DFT results

[r2SCAN+U, scaled to measurement] diopside (CaMgSi2O6) in C2/c: Eem(Mn²⁺) from r²SCAN+U = 1.82 eV
[r2SCAN+rVV10] trigonal B2AsP in P3m1: formation energy = -0.3 eV atom⁻¹
[r2SCAN+rVV10] orthorhombic LiSbO3 in Pnna: crystallographic density Dx = 5.47 g/cm3, energy above the lowest-energy combination of other phases = -48 meV per atom, cohesive energy = 4.47 eV atom⁻¹
[LDA] tetragonal Pt5La2B2 in P4/mmm, C_i center: interstitial carbon binding energy = 0.81 eV, V(host + one C atom) − V(host) = 11.6 Å³, net cell magnetic moment change ΔM for one added C atom = 0.00 Bohr magnetons